According to r²SCAN+rVV10, orthorhombic Ca3HfP2Se2 in No. 65 has a density ρ of 4.66 g/cm^3, an energy relative to competing phases of 121 meV atom⁻¹ and a crystal binding energy relative to isolated atoms of 5.01 eV/atom. At the DFT (r2SCAN) level, monoclinic H6K3Lu(101) surface in No. 14 (remark: about 1.2 eV more on a face of like energy) shows an ionization potential (semilocal DFT) of 4.44 eV and a semilocal EA of 0.91 eV. According to DFT (r2SCAN), orthorhombic Ir3Li3Os5Si8Ti3W5 in No. 38 has a G-modulus of 99 GPa and an elastic modulus (E) of 260 GPa. According to DFT (r2SCAN), rhombohedral NbNi3SiZr in No. 160 has an incompressibility of 194 GPa. At the r²SCAN+rVV10 level, Pd2AuSe6 in R-3 shows a volume per atom of 20.1 Å³/atom. According to DFT (r2SCAN), cubic PtRaSi in No. 198 has a G-modulus of 32 GPa and an elastic modulus (E) of 85 GPa. According to r²SCAN+rVV10, orthorhombic ClDyS in No. 59 has a G-modulus of 18 GPa and an elastic modulus (E) of 46 GPa. According to DFT (r2SCAN), Tl3PbAl7S13 in R3c has an incompressibility of 15 GPa. According to DFT (r2SCAN), the point defect He_i in cubic O7Sr2Ta2 in No. 227 has a binding energy of a single interstitial He atom of -1.02 eV, a relaxation volume Ω_rel of an interstitial helium atom of 2.2 Å^3 and a difference in total cell magnetic moment (with minus without one interstitial He atom) of 0.00 μ_B. According to the study of doping limits (r²SCAN, against HSE06's band edges), trigonal O5Pr4Te in No. 164 has a p-type doping limit above the VBM of -0.79 eV and an n-type pinning energy below the CBM of -0.36 eV. According to G₀W₀@r²SCAN, Ruddlesden-Popper Ba2ZrO4 in I4/mmm (start: r²SCAN) has a smallest direct energy gap from single-shot GW with r²SCAN orbitals and eigenvalues of 5.38 eV and a r2SCAN-based G0W0 direct–fundamental gap difference of 0.18 eV. According to DFT (r2SCAN), monoclinic AlBeO5ScZn(101) surface in No. 7 has a surface energy σ of 1.33 J/m². According to a search for hops corrected in HSE06 (with a learned potential, which alone relaxed some or all structures), LuScO3 in Ibca has an Em (Cu_i, lowest-barrier path, HSE06) of 0.38 eV. At the DFT (r2SCAN) level, cubic BaCs2H6Mg in No. 225 shows a G-modulus of 16 GPa and an elastic modulus (E) of 39 GPa. According to DFT (r2SCAN), orthorhombic AlGaGeO5(015) surface in No. 62 (remark: perhaps lowered by a distortion) has a surface energy σ of 1.53 J/m². According to r²SCAN+U+rVV10, rhombohedral CrF6Li in No. 148 has an incompressibility of 27 GPa. At the DFT (r2SCAN) level, cubic C3In2N6 in No. 204 shows a density ρ of 4.23 g/cm^3, an energy relative to competing phases of 67 meV atom⁻¹ and a crystal binding energy relative to isolated atoms of 5.09 eV/atom. At the r²SCAN+U level, tetragonal HfLi2MnO4 in No. 91 shows a net spin moment of 0.00 μB per atom. At the DFT (r2SCAN) level, tetragonal CdCu2Ge5S12(103) surface in No. 82 (another termination) (remark: may be polar) shows a surface energy σ of 0.55 J/m². According to DFT (r2SCAN), triclinic Hf12O23 in No. 1 has a density ρ of 10.08 g/cm^3, an energy relative to competing phases of 31 meV atom⁻¹ and a crystal binding energy relative to isolated atoms of 7.77 eV/atom. According to DFT (r2SCAN), Rb2CdSiTe4 in I-42m has a density ρ of 4.75 g/cm^3, an energy relative to competing phases of -7 meV atom⁻¹ and a crystal binding energy relative to isolated atoms of 2.80 eV/atom. According to DFT (r2SCAN), tetragonal Al4Ge6Tc5 in No. 79 has a volume per atom of 14.2 Å³/atom. According to RPBE, orthorhombic C2Hf2LuN2Zr(001) surface in No. 51 (slab: large) has an adsorption energy of atomic hydrogen at the GGA-RPBE level of 0.51 eV. At the r²SCAN+rVV10 level, triclinic P8Sb in No. 2 shows a G-modulus of 20 GPa and an elastic modulus (E) of 50 GPa. According to rev-vdW-DF2, orthorhombic BaIrSn2 in No. 63 has a formation enthalpy of -0.57 eV/atom. According to r²SCAN+rVV10, rhombohedral Ba5I2O9Ru2 in No. 160 has a net spin moment of 0.00 μB per atom. At the r²SCAN+rVV10 level, hexagonal H3N4O12Rb in No. 173 shows a density ρ of 2.14 g/cm^3, an energy relative to competing phases of 5 meV atom⁻¹ and a crystal binding energy relative to isolated atoms of 3.71 eV/atom. At the DFT (r2SCAN) level, monoclinic MoO6W(100) surface in No. 14 (remark: perhaps lowered by a distortion) shows a surface energy σ of 0.54 J/m². At the HSE06 (on a learned potential's structures, which DFT didn't relax again where its forces were small, with any size correction from that potential's own relaxations, and in HSE06's lattice) level, orthorhombic GeMg6O8 in No. 65 (ion: Cu, by: interstitial, directions: 1) (remark: here with no correction for the supercell's size) shows an Em (Cu_i, lowest-barrier path, HSE06) of 4.80 eV. At the the RPA on parting layers (on PBEsol's orbitals, with r²SCAN+D4's spacing and relaxation) level, LiH2PO4 in C2 shows an E_exf (RPA) of 31.9 meV/Å². At the DFT (r2SCAN) level, triclinic Cd21SSe22(011) surface in No. 2 shows a VBM depth below vacuum of 5.59 eV. At the r²SCAN, with faces that a learned potential relaxed and DFT didn't level, cubic Ge6Hf4Ir7 in No. 229 shows a formation energy of a 5 nm nanoparticle from MLIP-relaxed slabs (no DFT relaxation) of -0.527 eV/atom.